| Compound | Symmetry | Case | Method | Atomic volume [Å3/atom] |
|---|---|---|---|---|
| rhombohedral MgCd4Se2Te3 | R3m, no. 160 | pressurized to 2 GPa | PET-OMat-S (machine-learned potential) | 31.8 |